DFT results

| Formula | Symmetry | System | Theory | Remark | Result |
|---|---|---|---|---|---|
| CdS2O6F2 | P-3 | - | r2SCAN+D4 | - | G 11 GPa; Young's modulus 26 GPa |
| Sc4ZrN5 | Cmmm | (100) face | r2SCAN | - | vacuum work function 2.38 eV |
| Ti6C2N | P42/mnm | - | r2SCAN | - | G 124 GPa; Young's modulus 309 GPa |
| Sc9W4O26 | C2/m | - | r2SCAN+U | the magnetic order is undecided | net magnetic moment μ 0.03 μ_B/atom |